Calculated properties

Crystal & Symmetry & System & Method & Remark & Result & observed \\
\hline
Sr6Ca2MgTe9 & P-3m1 & - & r²SCAN & - & theoretical density 4.66 g/cm^3; formation energy with respect to competing phases 30 meV atom⁻¹; cohesive energy (E$_{coh}$) 3.94 eV atom⁻¹ & - \\
CdI2-type stannic selenide & - & - & HSE06 & - & calculated E$_{g}$ 1.00 eV & band gap 1.0 eV (n-type) \\
La2TiNbO3N3 & Pm & - & r²SCAN & - & net magnetization 0.00 μ_B/atom & - \\
ordered NiGe$_{0.25}$Si$_{0.75}$ & Pm & - & r²SCAN & - & bulk modulus K 172 GPa & - \\
Ba$_{2}$Sb$_{4}$Si & I$\bar{4}$2d & temperature: 300, bands: hse06, carriers: electrons, doping: 19 & strained cells' stresses (r²SCAN) & - & AMSET input longitudinal modulus 56 GPa & - \\
Ga3Al5O12 & Pm & temperature: 300 & r²SCAN & - & c-axis lattice thermal conductivity at 300 K from the Boltzmann transport equation with r2SCAN 18.48 W/m·K & - \\
S3SbSm & Pnma & - & HSE06+D3 & - & V/N 21.4 Å³ per atom & - \\
Be$_{4}$Se$_{5}$Zn & I$\bar{4}$m2 & temperature: 300, grain: 20, mass of: Zn, mass: 9.0 & Boltzmann equation in r²SCAN, with Zn's mass set to 9 & - & mean phonon thermal conductivity κ$_{ph}$ for 20 nm grains at 300 K from the Boltzmann transport equation with r2SCAN force constants and an altered mass for one atomic species 8.55 W/m·K & - \\
Cs3Ag & Cmcm & - & r²SCAN & - & formation energy 0.04 eV atom⁻¹ & - \\
Ba$_{6}$In$_{2}$Ni & P$\bar{6}$2m & wavelength: 633, thickness: 10 & PBEsol & - & CIELAB b* -5; C* value in CIELAB colour space 5; solar absorptivity of a planar surface 41 %; visible light transmittance of a film 10 nm thick 32 %; hyperbolic bandwidth 0.00 eV; variation of reflectance R with polarisation at 633 nm 9 points & - \\
GeOSr$_{3}$ & Pnma & carriers: both & HSE06 with spin-orbit coupling where it matters, averaged at 300 K & - & avg. m$_{h}$* at the HSE06 level 0.30 mₑ & - \\
α-AlF3 & R-3c & - & r²SCAN & without LO-TO splitting & top zone-centre optical mode 700 1/cm & - \\
Be$_{3}$Se$_{2}$Te & P3$_{1}$ & temperature: 300 & r²SCAN+rVV10 & - & maximum directional lattice thermal conductivity at 300 K from the Boltzmann transport equation with r2SCAN 37.04 W/m·K; isotopically pure average lattice thermal conductivity at 300 K (r2SCAN, BTE) 53.59 W/m·K; proportion of heat-carrying phonon scattering due to four-phonon interactions in an r2SCAN BTE calculation at 300 K 5.0 %; mean free path above which phonons carry half of the heat at 300 K (Boltzmann transport, r²SCAN) 219.1 nm; lattice thermal conductivity along the a axis at 300 K from the Boltzmann transport equation with r2SCAN 37.04 W/m·K; κ$_{L}$ along b at 300 K (r2SCAN, phonon BTE) 37.04 W/m·K & - \\
Pd$_{3}$Pt$_{5}$Se$_{8}$ & P2/m & temperature: 300, grain: 50 & r²SCAN & - & proportion of heat-carrying phonon scattering due to four-phonon interactions in an r2SCAN BTE calculation at 300 K 10.5 %; mean free path above which phonons carry half of the heat at 300 K (Boltzmann transport, r²SCAN) 158.0 nm; proportion of κ$_{lat}$ remaining with grain-boundary scattering in 50 nm grains at 300 K (r²SCAN meta-GGA) 31 % & - \\
Zr2TiO6 & P42/mnm & - & HSE06 & - & high-frequency dielectric constant ε$_{∞}$ 4.83; frequency of the lowest-lying optic mode at the zone centre 72 1/cm; maximum phonon frequency ω$_{max}$ at Γ (with NAC) 801 1/cm & - \\
CaSnTe$_{2}$ & R$\bar{3}$m & - & r²SCAN & - & calculated E$_{g}$ 1.37 eV & - \\
AuCs$_{2}$O$_{4}$P & C2/m & - & r²SCAN & - & modulus of rigidity 8 GPa; modulus of elasticity in tension 21 GPa & - \\
CsHf3Sb5 & P6/mmm & - & r²SCAN & - & modulus of rigidity 12 GPa; modulus of elasticity in tension 31 GPa & - \\
Br$_{2}$CaH$_{3}$KSi & Pna2$_{1}$ & temperature: 300 & Boltzmann equation in r²SCAN & - & r2SCAN BTE mode-averaged phonon linewidth normalized by frequency at 300 K 94.57 % & - \\
Ge$_{6}$Nb$_{2}$Zr & C222 & - & anisotropic Eliashberg theory in r²SCAN & - & T$_{c}$ (anisotropic Eliashberg, r2SCAN) 0.0 K & - \\
AlBeNO$_{3}$Si & Pm & - & r²SCAN & - & calculated minimum direct band gap 5.31 eV & - \\
WMo3Re4 & Pmm2 & - & r²SCAN & - & ω$_{ln}$ 13.5 meV; London magnetic penetration depth of the defect-free crystal from r2SCAN 60 nm; r2SCAN superconducting coherence length in the clean limit 11 nm; relative width of the superconducting gap distribution on the Fermi surface (r2SCAN functional) 27 %; λ$_{ep}$⟨(ħω)²⟩ with the r²SCAN functional 390 meV² & - \\
ordered Sr$_{0.5}$Ca$_{0.5}$TaNbO$_{6}$ & P$\bar{3}$ & - & r²SCANh & - & static ε$_{r}$ 17.9 & - \\
SbTe$_{4}$Y & Pccm & - & optB86b-vdW & - & net magnetization 0.00 μ_B/atom & - \\